First-principles data

With r2SCAN+rVV10, we obtain for antipolar orthorhombic (Pbca) ZrO2 with Dy on 6.25% of the cation sites and compensating vacancies on 1.56% of the O sites (stress-free, one quasi-random Zr30Dy2O63 cell) a Q_Bader(Dy), mean of 2.19 e, a Q_Bader(Zr), mean of 2.69 e and a Q_Bader(O), mean of -1.35 e.